First-principles data

Calculations on Fe substituting for Ni in NiZnGa in P42/mmc (12.5% Fe) with r²SCAN yield an average DOS within approximately ±0.4 eV of the Fermi level of 0.372 states/eV per atom.

With r²SCAN, we obtain for the W(Zr) defect in LaZrTe3 in C2/m (site fraction 1/6) a lattice parameter a of 15.84 Å, a b-axis length of 4.148 Å, a c lattice constant of 11.60 Å, an average bond length at the dopant site (6 nearest neighbors) of 2.876 Å and a relative change in mean atomic volume of -1.342 %.

With PET-OMat-S (machine-learned potential), we obtain for the Pd(Al) defect in D03 Cu3Al (site fraction 1/8) an energy of substitution of 0.59 eV.

With r²SCAN, we obtain for the (11-20) LaFe2Si surface in R-3m (film thickness 8.1 Å) a vacuum work function of 3.60 eV.

Calculations on the (10-10) surface of MgYAl in P-62m (19.0 Å film) with r²SCAN yield a vacuum work function of 3.29 eV.

With r²SCAN, we obtain for the (1 0 0) Cu8Ge surface in I4/mmm (film thickness 7.6 Å) a specific surface energy of 1.61 J m⁻².

Calculations on the (1 0 0) InGaS2 surface in C2/c (film thickness 11.7 Å) with r²SCAN+SOC yield a specific surface energy of 0.09 J m⁻².

With r²SCAN, we obtain for TaW5Mo in Fmm2 a lattice parameter a of 3.179 Å, a b-axis length of 4.510 Å and a c lattice constant of 31.47 Å.

With rigid-ion Morse (force field), we obtain for the (10-11) BaAl2Ti2O8 surface in P-3 (film thickness 8.2 Å) a specific surface energy of 1.05 J m⁻².

With r²SCAN, we obtain for the neutral V(Ca) defect (4-fold site) in BaCa2Au2 in Cmc2_1 (supercell of 30 atoms) an average DOS within approximately ±0.4 eV of the Fermi level of 0.705 states/eV per atom.

Calculations on the Cl(B) defect in Hf2Ru6B in Fm-3m (site fraction 1/4) with HSE yield an average DOS within approximately ±0.4 eV of the Fermi level of 0.550 states/eV per atom.

Calculations on CaZnAl in Imm2 with HSE (remark: doubtful: it includes the strain energy of another functional's geometry) yield a ΔEf of -0.30 eV per atom.

With GGA-PBEsol, we obtain for the Ti(Sc) defect (next to 2 C and 1 N) in Sc4CNSe2 in P2/m (site fraction 1/16) an average DOS within approximately ±0.4 eV of the Fermi level of 0.305 states/eV per atom.

With rSCAN, we obtain for RbScGaF7 in Amm2 (remark: doubtful) an orientationally averaged effective hole mass (harmonic average) of 8.626 m_0.

Calculations on the (1 0 0) RhAg2F8 surface in C2/m (film thickness 4.8 Å) with HSE (remark: doubtful: it includes the strain energy of another functional's geometry) yield a specific surface energy of 0.20 J m⁻².

With GGA-PBEsol, we obtain for the (0 0 1) cadmium telluride surface in P4_2/mnm (film thickness 11.5 Å) a specific surface energy of 0.26 J m⁻².

With r²SCAN, we obtain for the neutral Sc(Y) defect (site 1 of 2) in La12Y3Sc in P4/mmm (supercell of 32 atoms) a mean outward displacement of first-shell atoms from the defect site of -0.042 Å and a maximum change in position of a host atom of 0.063 Å.

Calculations on FePtTe4 in P2/m with HSE yield a calculated band gap of 0.00 eV.

With GGA-PBEsol, we obtain for a (001) film of CoNi2 (about 12 Å thick ({111} on the underlying cubic axes)) a calculated band gap of 0.00 eV.

With optB86b-vdW, we obtain for the (1 0 0) YAu2Ga2 surface in I4/mmm (film thickness 7.9 Å) a calculated band gap of 0.00 eV.

Calculations on the Zn(Mg) defect (4-fold site) in magnesium boron nitride in P6_3/mmc (16.7% Zn doping) with GW (G0W0@r²SCAN) yield a calculated largest Eg near the Fermi energy of 2.701 eV and a calculated energy gap between occupied and unoccupied states of 2.701 eV.

With GGA-PBEsol, we obtain for the (1 1 0) HfZrCSi surface in P4/mmm (film thickness 5.0 Å) a vacuum work function of 4.79 eV.

Calculations on a sheet of In3GaTeSe3 in Pm (2 layers) with MVS (remark: doubtful) yield an ionization energy of 5.72 eV.

Calculations on the neutral V(Mg) defect in SrMgZn in P31m (27 atoms per supercell, pure elements as reference) with GGA-PBEsol yield a defect formation energy of 0.92 eV.

Calculations on the neutral Zr(S) defect (5-fold site) in Sc6ZrS8 in Fm-3m (30 atoms per supercell, pure elements as reference) with PET-OMAD-S (machine-learned potential) yield a defect formation energy of 3.07 eV.

Calculations on Sr2TiPtO6 in I4/m with GGA-PBEsol yield an atomic volume of 11.9 Å^3/atom.

With HSE, we obtain for the (11-20) surface of Cd3ZnS3Te in P3m1 (6.2 Å film) a calculated smallest valence-to-conduction band gap at the same k-point of 2.664 eV.

With r²SCAN+rVV10, we obtain for the (1 0 0) VCoGe surface in Pnma (film thickness 11.9 Å) a specific surface energy of 2.49 J m⁻².

Measurements on SrCO3 (strontianite, Pnma) find a bulk modulus of 58 GPa (isothermal, pressure derivative assumed 4, DAC compression). Calculations on SrCO3 in Ama2 with MACE-MPA-0 (machine-learned potential) yield a bulk modulus B of 49 GPa.

With r²SCAN, we obtain for the Cl(S) defect in Ta2NbIn2S6 in C2 (site fraction 1/18) an average DOS within approximately ±0.4 eV of the Fermi level of 0.203 states/eV per atom.

Calculations on the (10-11) Ir3Cu2 surface in R-3m (film thickness 9.2 Å) with r²SCAN+SOC yield a vacuum work function of 5.08 eV.

Calculations on a neutral Ta vacancy (site 1 of 2) in Ta5NbRh2 in P-4m2 (32-atom cell) with r²SCAN yield a mean outward displacement of first-shell atoms from the defect site of -0.025 Å and a maximum change in position of a host atom of 0.205 Å.